r²SCAN predicts that SrCa2Ga (space group Pnma) has a magnetic moment of 0.24 Bohr magnetons per atom. r²SCAN gives ScVFe2 (space group P4/mmm) a magnetic moment of 0.46 Bohr magnetons per atom. r2SCAN+U gives Ba3Hf2MoO9 (space group C2/m) a magnetic moment of 0.00 Bohr magnetons per atom. r2SCAN+U predicts that FeAl2O4 (space group Imma) has a magnetic moment of 0.00 Bohr magnetons per atom. r2SCAN+U predicts that FePO4 (space group C2221) has a magnetic moment of 0.00 Bohr magnetons per atom. r2SCAN+U predicts that NiGeTeO6 (space group P-31c) has a magnetic moment of 0.00 Bohr magnetons per atom. r²SCAN gives Fe2Pd3Au (space group P4/mmm) a magnetic moment of 1.21 Bohr magnetons per atom. r2SCAN+rVV10 predicts that Li2PbRuCl8 (space group P-1) has a magnetic moment of 0.00 Bohr magnetons per atom. r2SCAN+U gives Sr2ScMoO6 (space group C2/m) a magnetic moment of 0.00 Bohr magnetons per atom. r2SCAN+rVV10 gives C11H16Cl2CuN4 (space group P-1) a magnetic moment of 0.00 Bohr magnetons per atom. r²SCAN predicts that V2MnRu5 (space group I4/mmm) has a magnetic moment of 0.38 Bohr magnetons per atom. r2SCAN+rVV10 gives MgPu2Cl6 (space group C2/m) a magnetic moment of 1.33 Bohr magnetons per atom. r2SCAN+U predicts that MgMn4O8 (space group R-3m) has a magnetic moment of 0.00 Bohr magnetons per atom. r²SCAN predicts that BaCa2Al (space group P4mm) has a magnetic moment of 0.07 Bohr magnetons per atom. r²SCAN gives Mo2Co3Ga (space group P63/mmc) a magnetic moment of 1.02 Bohr magnetons per atom. r2SCAN+rVV10 gives FrCoAmSe3 (space group Cmcm) a magnetic moment of 0.00 Bohr magnetons per atom.